Calculated properties

We ran PBE+D3(BJ) on AlB3P4 (Pmm2, #25) (at 1.5 GPa) and found that its volume is 16.2 Å^3/atom. When alpha-Li2O (+1% biaxial strain in the (111) plane) is calculated with DFT (PBE), the min. optical phonon freq. at Γ (imag. as negative) is 419.5 cm-1. We ran PBE+rVV10L on WSeTe (P-3m1, #164) and found that its calculated lowest direct bandgap is 1.308 eV. We ran SevenNet-0 (machine-learned potential) on BaSrBi (I4/mmm) (+1% biaxial strain in the (001) plane) and found that its strain-induced change in total energy is 0.600 meV/atom and its avg. in-plane stress (+ = tension) is 0.223 GPa. We ran DFT-LDA on BaSrZr2O6 (R3m) and found that its calculated band-gap energy is 3.30 eV. When TeO2 (P4_32_12, #96) (-1.6% biaxial strain in the (001) plane) is calculated with PET-OMat-S (machine-learned potential), the strain-induced change in total energy is 1.856 meV/atom and the avg. in-plane stress (+ = tension) is -1.211 GPa. We ran DFT (r2SCAN) on LaScAl2O6 (P-3m1, #164) (-0.5% biaxial strain in the (10-10) plane) and found that its volume is 11.8 Å^3/atom. We ran DFT (PBE) on a freestanding sheet of ordered AlTe0.5Se0.5 (+2% biaxial strain in its plane) and found that its calculated band-gap energy is 1.76 eV.